Calculated properties

Within ωB97X-D3(BJ), the gas-phase abstraction GeCl2 + SiH3 → GeCl + SiH3Cl is found to have a reaction entropy change ΔS at 298 K and a pressure of 1 bar of -15.7 J/(mol K) and a zero-point energy correction to the reaction enthalpy of 10.0 kJ mol⁻¹.
Within ωB97X-D3(BJ), the gas-phase protolysis Ir(C2H4)2Cp + HCOOH → Ir(C2H4)2(HCOO) + CpH is found to have a reaction entropy change ΔS at 298 K and a pressure of 1 bar of 6.2 J/(mol K) and a zero-point energy correction to the reaction enthalpy of -4.3 kJ mol⁻¹.
the protonolysis reaction Pt(CH2CHCH2)2(g) + N2H4(g) → Pt(CH2CHCH2)(NH2NH)(g) + CH3CHCH2(g) was studied in ωB97X-D3(BJ), where its reaction entropy change ΔS at 298 K and a pressure of 1 bar equals 21.5 J/(mol K) and its zero-point energy correction to the reaction enthalpy equals -0.8 kJ mol⁻¹.
Within ωB97X-D3(BJ), gas-phase ligand exchange between Co(CH2CHCH2)(CO)3 and BH3 to form CoH(CO)3 and BH2CH2CHCH2 is found to have a reaction entropy change ΔS at 298 K and a pressure of 1 bar of 47.7 J/(mol K) and a zero-point energy correction to the reaction enthalpy of 0.9 kJ mol⁻¹.
the gas-phase reaction Ru(chd)(CO)2 + Si(OH)(OSiH3)3 → RuH(OSi(OSiH3)3)(chd)(CO)2 (second reactant: a molecular model of a lone silanol; surface modeled: silica; chd: 1,3-cyclohexadiene) was studied in ωB97X-D3(BJ) (remark: the path may end in a higher isomer of the product), where its reaction entropy change ΔS at 298 K and a pressure of 1 bar equals -224.9 J/(mol K) and its zero-point energy correction to the reaction enthalpy equals 1.2 kJ mol⁻¹.
Within ωB97X-D3(BJ), gas-phase ligand exchange between GeCl4 and BH3 to form GeHCl3 and BH2Cl is found to have a reaction entropy change ΔS at 298 K and a pressure of 1 bar of 27.6 J/(mol K) and a zero-point energy correction to the reaction enthalpy of 4.3 kJ mol⁻¹.
the gas-phase reaction HfCpCl3 + C6H5OH → Hf(OC6H5)CpCl2 + HCl (second reactant: a molecular model of a phenolic hydroxyl; surface modeled: an oxidised carbon mask, or a resist) was studied in ωB97X-D3(BJ), where its reaction entropy change ΔS at 298 K and a pressure of 1 bar equals -40.4 J/(mol K) and its zero-point energy correction to the reaction enthalpy equals -12.3 kJ mol⁻¹.
the gas-phase silylation TiBr4 + Si2H6 → Ti(SiH3)Br3 + SiH3Br was studied in ωB97X-D3(BJ), where its reaction entropy change ΔS at 298 K and a pressure of 1 bar equals 18.4 J/(mol K) and its zero-point energy correction to the reaction enthalpy equals 1.3 kJ mol⁻¹.
Within ωB97X-D3(BJ), the gas-phase protolysis AlF3 + (CH3)2NNH2 → Al(CH3N(CH3)NH)F2 + HF is found to have a reaction entropy change ΔS at 298 K and a pressure of 1 bar of -19.9 J/(mol K) and a zero-point energy correction to the reaction enthalpy of -8.8 kJ mol⁻¹.
the gas-phase ligand exchange SiH2I2 + Al(CH3)3 → SiH2ICH3 + Al(CH3)2I was studied in ωB97X-D3(BJ), where its reaction entropy change ΔS at 298 K and a pressure of 1 bar equals 7.1 J/(mol K) and its zero-point energy correction to the reaction enthalpy equals 5.3 kJ mol⁻¹.
Within ωB97X-D3(BJ), gas-phase ligand exchange between GaF3 and BCl3 to form GaClF2 and BCl2F is found to have a reaction entropy change ΔS at 298 K and a pressure of 1 bar of 17.9 J/(mol K) and a zero-point energy correction to the reaction enthalpy of 1.9 kJ mol⁻¹.
Within ωB97X-D3(BJ), the protolysis reaction WCl5(g) + (CH3)3CNH2(g) → W((CH3)3CNH)Cl4(g) + HCl(g) is found to have a reaction entropy change ΔS at 298 K and a pressure of 1 bar of -28.5 J/(mol K) and a zero-point energy correction to the reaction enthalpy of -10.4 kJ mol⁻¹.
the gas-phase oxidative addition Rh(MeCp) + NH3 → RhH(MeCp)(NH2) was studied in ωB97X-D3(BJ), where its reaction entropy change ΔS at 298 K and a pressure of 1 bar equals -163.2 J/(mol K) and its zero-point energy correction to the reaction enthalpy equals 5.0 kJ mol⁻¹.
Within ωB97X-D3(BJ), the addition channel of the gas-phase MoOCl4 + SiH2Cl2 reaction leading to Mo(SiH2ClO)Cl5 is found to have a reaction entropy change ΔS at 298 K and a pressure of 1 bar of -157.6 J/(mol K) and a zero-point energy correction to the reaction enthalpy of 3.4 kJ mol⁻¹.
Within ωB97X-D3(BJ), the gas-phase silylation Ir(acac)(CO)2 + SiHCl3 → Ir(SiCl3)(CO)2 + Hacac (Hacac: acetylacetone (enol), acac: acetylacetonate) is found to have a reaction entropy change ΔS at 298 K and a pressure of 1 bar of 31.8 J/(mol K) and a zero-point energy correction to the reaction enthalpy of 1.4 kJ mol⁻¹.
the gas-phase reaction HfCpCl3 + cyclo[OSiH2OSiH2OSiH2OSiH2] → Hf(OSiH2OSiH2OSiH2OSiH2Cl)CpCl2 (second reactant: a molecular model of a siloxane ring of four Si; surface modeled: silica) was studied in ωB97X-D3(BJ), where its reaction entropy change ΔS at 298 K and a pressure of 1 bar equals -191.7 J/(mol K) and its zero-point energy correction to the reaction enthalpy equals 2.4 kJ mol⁻¹.
the gas-phase silylation Rh(EtCp)(chd) + SiH4 → Rh(SiH3)(chd) + EtCpH (EtCpH: 1-ethylcyclopentadiene, chd: 1,3-cyclohexadiene) was studied in ωB97X-D3(BJ), where its reaction entropy change ΔS at 298 K and a pressure of 1 bar equals 69.6 J/(mol K) and its zero-point energy correction to the reaction enthalpy equals 3.1 kJ mol⁻¹.
Within ωB97X-D3(BJ), the gas-phase oxidative addition Mo(CO)5 + Si2H6 → Mo(SiH3)2(CO)5 (remark: the bond is only partly broken in the product) is found to have a reaction entropy change ΔS at 298 K and a pressure of 1 bar of -173.6 J/(mol K) and a zero-point energy correction to the reaction enthalpy of 11.1 kJ mol⁻¹.
Within ωB97X-D3(BJ), the gas-phase reaction HfCpCl3 + Si(NH2)4 → Hf(NHSi(NH2)3)Cl3 + CpH (second reactant: a molecular model of an amino group; surface modeled: silicon nitride) (remark: the pair has a much lower bound form, so the molecule may stay on the site instead; the new group bends back onto the metal, which a surface may not allow) is found to have a reaction entropy change ΔS at 298 K and a pressure of 1 bar of 3.8 J/(mol K) and a zero-point energy correction to the reaction enthalpy of -2.4 kJ mol⁻¹.
the gas-phase protolysis SiCl(CH3)3 + HCOOH → Si(CH3)3(OCHO) + HCl was studied in ωB97X-D3(BJ), where its reaction entropy change ΔS at 298 K and a pressure of 1 bar equals -14.7 J/(mol K) and its zero-point energy correction to the reaction enthalpy equals -11.0 kJ mol⁻¹.
Within ωB97X-D3(BJ), gas-phase SiH2Cl2 activation by Rh(CH2CHCH2)(CO)2 through oxidative addition to yield Rh(CH2CHCH2)(SiH2Cl)Cl(CO)2 (remark: a species has a lower, rearranged form) is found to have a reaction entropy change ΔS at 298 K and a pressure of 1 bar of -174.1 J/(mol K) and a zero-point energy correction to the reaction enthalpy of 6.0 kJ mol⁻¹.
gas-phase ligand exchange between Ga(CH3)3 and AlH(CH3)2 to form GaH(CH3)2 and Al(CH3)3 was studied in ωB97X-D3(BJ), where its reaction entropy change ΔS at 298 K and a pressure of 1 bar equals -3.1 J/(mol K) and its zero-point energy correction to the reaction enthalpy equals -0.2 kJ mol⁻¹.
the formation of MoF4 and SiH3F from MoF5 and SiH3 via gas-phase abstraction was studied in ωB97X-D3(BJ), where its reaction entropy change ΔS at 298 K and a pressure of 1 bar equals 2.2 J/(mol K) and its zero-point energy correction to the reaction enthalpy equals 7.0 kJ mol⁻¹.
Within ωB97X-D3(BJ), the gas-phase abstraction YCl3 + SiH3 → YCl2 + SiH3Cl is found to have a reaction entropy change ΔS at 298 K and a pressure of 1 bar of 2.8 J/(mol K) and a zero-point energy correction to the reaction enthalpy of 10.3 kJ mol⁻¹.
gas-phase abstraction from NbBr5 by atomic hydrogen to form NbBr4 and HBr was studied in ωB97X-D3(BJ), where its reaction entropy change ΔS at 298 K and a pressure of 1 bar equals 55.4 J/(mol K) and its zero-point energy correction to the reaction enthalpy equals 13.1 kJ mol⁻¹.
Within ωB97X-D3(BJ), gas-phase ligand exchange between SiH2Cl2 and Zn(C2H5)2 to form SiHCl2CH2CH3 and ZnH(C2H5) is found to have a reaction entropy change ΔS at 298 K and a pressure of 1 bar of -8.5 J/(mol K) and a zero-point energy correction to the reaction enthalpy of -1.2 kJ mol⁻¹.
Within ωB97X-D3(BJ), the gas-phase ligand exchange NiCp2 + AlCl3 → NiCpCl + AlCpCl2 is found to have a reaction entropy change ΔS at 298 K and a pressure of 1 bar of 29.9 J/(mol K) and a zero-point energy correction to the reaction enthalpy of 2.0 kJ mol⁻¹.
Within ωB97X-D3(BJ), the gas-phase ligand exchange Ru(EtCp)(dmpd) + AlH3 → RuH(dmpd) + AlH2(EtCp) (dmpd: 2,4-dimethylpentadienyl) is found to have a reaction entropy change ΔS at 298 K and a pressure of 1 bar of 58.2 J/(mol K) and a zero-point energy correction to the reaction enthalpy of 0.6 kJ mol⁻¹.
the gas-phase reaction MoCl5 + cyclo[OSiH2OSiH2OSiH2] → Mo(OSiH2OSiH2OSiH2Cl)Cl4 (second reactant: a molecular model of a siloxane ring of three Si; surface modeled: silica) was studied in ωB97X-D3(BJ) (remark: the new group bends back onto the metal, which a surface may not allow; the bond is only partly broken in the product), where its reaction entropy change ΔS at 298 K and a pressure of 1 bar equals -172.7 J/(mol K) and its zero-point energy correction to the reaction enthalpy equals 3.2 kJ mol⁻¹.
the gas-phase abstraction Pt(CH3)2(cod) + OH → Pt(cyclo[CH2CH2CHCHCH2CHCHCH])(CH3)2 + H2O (cod: 1,5-cyclooctadiene) was studied in ωB97X-D3(BJ), where its reaction entropy change ΔS at 298 K and a pressure of 1 bar equals 21.1 J/(mol K) and its zero-point energy correction to the reaction enthalpy equals -3.7 kJ mol⁻¹.
Within ωB97X-D3(BJ), gas-phase ligand exchange between MoF6 and Zn(C2H5)2 to form Mo(C2H5)F5 and Zn(C2H5)F is found to have a reaction entropy change ΔS at 298 K and a pressure of 1 bar of 12.5 J/(mol K) and a zero-point energy correction to the reaction enthalpy of 4.2 kJ mol⁻¹.
Within ωB97X-D3(BJ), the gas-phase conversion of RhCl3 to Rh(SiH3)Cl2 via silylation by Si2H6 with release of SiH3Cl (remark: a ground state's spin is unsure) is found to have a reaction entropy change ΔS at 298 K and a pressure of 1 bar of 17.8 J/(mol K) and a zero-point energy correction to the reaction enthalpy of 3.8 kJ mol⁻¹.